Calculated properties

* Pd3HgO6 (Cmmm): PET-OMat-S (machine-learned potential) V/N 12.1 Å³/atom